First-principles data

Within r2SCAN+rVV10, Sc3ZrSb4 (space group Cmmm) is found to have a C44 of 30.2 GPa, a C55 of 81.1 GPa and a C66 of 30.1 GPa.
Ba2Ag2Au3 (space group Cmcm, orthorhombic) was studied in r2SCAN meta-GGA, where its calculated band gap with SOC equals 0.00 eV.
BaIn6Sn2 (space group P4/mmm, tetragonal) was studied in r2SCAN meta-GGA, where its Re εr at 633 nm wavelength equals -24 and its optical dielectric constant (imaginary part, 633 nm) equals 27.
AgCdCr4Se8 (space group F-43m) was studied in r2SCAN meta-GGA, where its Se 4p electron count per atom (filled states) equals 4.7 and its occupied Se 4p band centre relative to EF equals -2.73 eV.